DFT results

compound	symmetry	case	theory	remark	result
amorphous SiO₂ with 4.1 OH per 100 Å² of surface	-	MoF6 adsorbed on a full inhibitor layer of butylphosphonic acid (bound by BuPO3H2 + OH* → PC4H10O3* + H2O; 3.4 per nm²), less one molecule per cell,, 1.45 nm² supercell	r2SCAN+rVV10	not checked against measurements; includes a rearrangement of the surface; one patch of a glass that a learned potential made; the slab has a lower form	molecular adsorption energy (negative if bound) -1.09 eV
monoclinic HfO2	P21/c	Sn on Hf's site, neutral	HSE06	-	distance from Sn to O (the 4th nearest O) 2.11 Å; stretching force constant between Sn and O (the 4th nearest O) 5.0 eV/Å²; distance from Sn to O (the 5th nearest O) 2.13 Å; stretching force constant between Sn and O (the 5th nearest O) 4.2 eV/Å²; distance from Sn to O (the 6th nearest O) 2.19 Å; stretching force constant between Sn and O (the 6th nearest O) 1.1 eV/Å²
amorphous Si3N4 with 4.3 NH2 and 4.3 NH per nm²	-	surface N atom (bonded to 2 H and Si, and to Si of the adsorbate; 0.9 Å below the adsorbate-free surface's top heavy atom) beside intact adsorbed SiH2Cl2, coverage 0.86 per nm²	PBEsol ΔSCF on r2SCAN+rVV10 geometries	its lab check passed, but had no case like this; one small patch, and a learned potential made the glass; the surface is metastable, as it has a lower form	core-level N 1s binding energy (from the vacuum level of the adsorbate-free surface, calibrated to one measured line) 403.25 eV; core-level N 1s binding-energy shift (relative to the substrate's own line) 2.08 eV
perovskite-structured BaTiO₃	-	R3m, stress-free, axes apc ≤ bpc ≤ cpc	r2SCAN+rVV10	-	lattice constant a 4.005 Å; lattice constant b 4.005 Å; lattice constant c 4.007 Å; volume per formula unit 64.27 Å³
amorphous In-Ga-Zn oxide (In:Ga:Zn = 1:1:4)	-	O atom (bonded to 1 Ga and 2 Zn at 1.80 to 1.96 Å), defect-free, quenched sample 3	LAK on r2SCAN geometries	such values missed their lab check; a learned potential made the glass	quadrupole coupling C_Q of ¹⁷O 4.82 MHz
Si₀.₅Ge₀.₅(100)-(2×1) slab with every dimer atom bonded to a single Cl	-	etch step Cl(g) → Cl (on its neighbour Si), with the surface's Ge-Si parted (the first reaction of Cl• near the Ge-Si dimer bond of (*Si)2(*SiCl)GeCl), site with one Si atom initially bonded to one Cl (2.04 Å) and three Ge (2.38, 2.39, 2.46 Å), 1.22 nm² surface cell	HSE06-D3(BJ)//r2SCAN+rVV10 with a ωB97M-V cluster correction	not checked against measurements; one random arrangement of the alloy; without the halogen atom's spin-orbit coupling	adsorption energy before reaction (negative if bound) -0.19 eV
Ti(NMe2)4 adsorbed on hydroxylated monoclinic ZrO2(-111), with 4.5 bridging OH per nm²	-	molecularly adsorbed at 0.75 per nm²	r2SCAN+rVV10	a bond of the surface opens	shortest bond from adsorbate N to surface Zr 2.38 Å; shortest bond from adsorbate Ti to surface O 2.42 Å; shortest hydrogen bond (O-H···N, from the surface's H to the acceptor) 1.96 Å; largest change in Ti-N bond length on adsorption 0.134 Å; largest change in C-N bond length on adsorption 0.032 Å; largest change in C-H bond length on adsorption -0.014 Å
CH₃CH₂I(ads) → C₂H₅(ads) + I(ads) on the Ni(111) surface	-	-	optB88-vdW//rev-vdW-DF2	the same calculation in rev-vdW-DF2 missed its lab check; only an estimate, as no saddle converged	activation barrier from the adsorbed reactant 0.54 eV; energy of the transition state relative to the gas-phase reactant -0.57 eV
otherwise bare Ge(001)-(2×1)	-	reaction BH2* → BH* + H* (decomposition of an adsorbed fragment; the group's H moves to a surface Ge atom that is bonded to its site, and its B atom bonds to a surface Ge atom that is bonded to its site) at neighbouring atoms of two dimers in one row (Ge-BH2 and Ge-H), 2.56 nm² surface cell	HSE06-D3(BJ)//r2SCAN+rVV10	r2SCAN+rVV10 missed its lab check on barriers; other bonds change too; the surface rearranged as it relaxed	activation barrier (from the start of the path) 1.39 eV; reverse barrier 0.59 eV
amorphous ternary oxide containing indium and zinc in a mole ratio of 5 to 1	-	O atom (bonded to 4 In at 2.17 to 2.31 Å) (the lower in coupling of 2 such), defect-free, melt-quenched sample 2	LAK on r2SCAN geometries	such values missed their lab check; a learned potential made the glass	quadrupole coupling C_Q of ¹⁷O -2.39 MHz
pristine Cu(111)	-	Br atom (bonded to Al, and to 2 Cu of the surface) of intact adsorbed AlBr3, θ = 1.14 nm⁻²	r2SCAN+rVV10	-	bond length Br-Al 2.46 Å; shortest bond length Br-Cu (to the surface) 2.72 Å; longest bond length Br-Cu (to the surface) 2.86 Å; height above the adsorbate-free surface's top heavy atom 2.4 Å
Ru(0001) surface with a 1/4 ML p(2×2) oxygen adlayer in hcp hollow sites	-	surface Ru atom (bonded to 12 Ru; 3.2 Å below the surface's top heavy atom; one of 16 alike)	r2SCAN on r2SCAN+rVV10 geometries	-	Bader charge of Ru (ground state) 0.05 e; Bader charge of Ru (with the core hole, counting its charge) -0.26 e; range of the initial-state Ru 3d5/2 shifts over the like atoms (highest less lowest) 0.12 eV
Si(001)-2×1 with H background coverage around the reaction site and one Ga surface atom at the nearest like site not bonded to that site	-	reaction SiH2Cl2(g) → SiH2Cl* + Cl* (dissociative adsorption) at the two atoms of one dimer (bare Si and bare Si), bare Ga (no H), cell area 2.36 nm²	r2SCAN+rVV10	-	length of the new Si-Si bond in the product 2.33 Å; length of the new Cl-Si bond in the product 2.09 Å
fluorite-type ScH2	Fm-3m	-	rev-vdW-DF2	not checked against measurements	harmonic free energy of formation at 200 °C (from solid Sc and H2 gas at 1 bar) -0.481 eV/atom; harmonic free energy of formation at 300 °C (from solid Sc and H2 gas at 1 bar) -0.431 eV/atom; harmonic free energy of formation at 400 °C (from solid Sc and H2 gas at 1 bar) -0.382 eV/atom
amorphous InGaZnO₄ with a low mass density of 5.53 g cm⁻³	-	O atom (neighbours In at 2.05 Å (which has 4 O), In at 2.21 Å (5 O), In at 2.22 Å (5 O); 3.24 Å from the defect) at an O vacancy (charge +1; the missing O was bonded to 1 In, 1 Ga and 1 Zn; nearest metals Ga at 1.9 Å, In at 2.1 Å, Zn at 2.7 Å, Zn at 2.8 Å and Zn at 3.4 Å)	HSE06 on r2SCAN geometries	not checked against measurements; a learned potential made the glass; it may ionize in a larger cell; this form is never the stable one in HSE06	isotropic ¹⁷O hyperfine coupling -39.1 MHz; principal ¹⁷O hyperfine value (smallest in size) -28.2 MHz; principal ¹⁷O hyperfine value (middle in size) -28.6 MHz; principal ¹⁷O hyperfine value (largest in size) -60.4 MHz
the reaction Mo((CH3)3CN)2(N(CH3)2)2* + H* → Mo((CH3)3CN)2(N(CH3)2)* + HN(CH3)2* on Mo(110)	-	-	rev-vdW-DF2	this method missed its lab check; only an estimate, as no saddle converged	activation barrier from the separately adsorbed reactants 1.65 eV
a-InGaZnO (In:Ga:Zn = 10:1:1)	-	In atom (bonded to 5 O at 2.12 to 2.19 Å), defect-free, melt-quenched sample 3	HSE06 on r2SCAN geometries	such values missed their lab check, which had only other elements; a learned potential made the glass	quadrupole coupling C_Q of ¹¹⁵In 176 MHz
the aqueous cleavage of the Si-O bond of Si(OPO(OH)2)(OSiH3)2-OSiH3 (a cluster model of SiO2) by HF2⁻	-	3 further explicit waters, etchant at 1 mol/L, associative path	LC-ωPBE-D3(BJ)/SMD//B3LYP-D4	this method missed its lab check	Gibbs energy of the reactant complex relative to the separated reactants (25 °C) -13.8 kJ/mol; Gibbs energy of the first transition state relative to the separated reactants (Si-F forms and H transfer, 25 °C) 18.3 kJ/mol; Gibbs energy of the first intermediate relative to the separated reactants (adduct, 25 °C) 9.3 kJ/mol; Gibbs energy of the second transition state relative to the separated reactants (2 H transfers, 25 °C) 10.8 kJ/mol; Gibbs energy of the second intermediate relative to the separated reactants (adduct, 25 °C) 9.5 kJ/mol; Gibbs energy of the third transition state relative to the separated reactants (Si-O breaks, 25 °C) 14.6 kJ/mol
gas-phase reaction GaCl2(StBu) → GaCl2(SH) + Me2C=CH2	-	-	ωB97M(2)//PBE0-D3(BJ)	not checked against measurements	activation enthalpy at 298 K (one step) 208.3 kJ/mol
gas-phase EI fragmentation pathway W(OH)₂ + e⁻ → [W(OH)]⁺ + OH + 2e⁻	-	-	PBE0-D3(BJ)//ωB97X-D3(BJ)	not checked against measurements; a ground state's spin is unsure	thermochemical threshold energy at 0 K 12.45 eV
two H at a single O vacancy site in amorphous In Ga Zn oxide with In, Ga and Zn in the atomic ratio 2:1:3	-	site-averaged	HISS + transition-state theory with r2SCAN prefactors	a learned potential made the glass; not checked against measurements	log10 of the lowest-barrier hop's rate per second (charge 0, H moves among the metals, at 100 °C) 1.5; log10 of the lowest-barrier hop's rate per second (charge 0, H moves among the metals, at 250 °C) 4.8; log10 of the lowest-barrier hop's rate per second (charge 0, H moves among the metals, at 400 °C) 6.6
Be/Ti co-substituted wurtzite GaN with cation-site fractions of 8.33% Be and 8.33% Ti	-	zero external stress, random alloy modelled by one Ga₄₀Be₄Ti₄N₄₈ SQS	r2SCAN+rVV10	-	volume per cation site 22.17 Å³; c/a ratio 1.620; mean internal parameter u 0.3780
Ce-substituted Pbca HfO₂ (antipolar orthorhombic), Ce/(all cations) = 3.12%	-	zero external stress, random alloy modelled by one Hf₃₁CeO₆₄ SQS	r2SCAN	not checked against measurements	energy relative to the polar Pca21 phase -14.3 meV per formula unit
amorphous ternary oxide containing indium and gallium in a mole ratio of 3 to 1	-	In atom (bonded to 4 O at 2.02 to 2.09 Å), defect-free, melt-quenched sample 1	r2SCAN	such values missed their lab check, which had only other elements; a learned potential made the glass	quadrupole coupling C_Q of ¹¹⁵In -291 MHz; field-gradient asymmetry η 0.34